First-principles data

Task: estimate the rev-vdW-DF2 result for the band of the symmetric N-C stretch of CH3 bonded to N (mixed with the torsion of OH bonded to Si; Si-O stretch of OH bonded to Si; the lower in wavenumber of 2 such; one mode per cell) at the reacting site after the step O-H* + SiMe2(NMe2)2 → O-SiMe(NMe2)2* + CH4 on α-cristobalite SiO2(101) with 4.9 single silanols per nm² (1.6 nm² cell) (remark: not checked against measurements; the product may have lower forms).
Answer: infrared intensity (per cell, field normal to the surface) 38 km/mol